{"formula": "ZnInGaO4", "sg": "R3m", "case": "Na on Zn's site, ordered model, charge -1, no free-carrier scattering, 1e20 defects/cm³, 300 K, relaxation-time approximation", "xc": "HSE06 (partly with r2SCAN force constants) + T-matrix and Boltzmann transport", "remark": "the same calculation in r2SCAN missed its lab check on dopants that give free carriers; the defect's scattering is probably a little low; the change in the bonds probably reaches beyond the atoms calculated; the real, disordered material conducts heat much less well", "phonon MFP at 50% thermal conductivity accumulation [nm]": 160}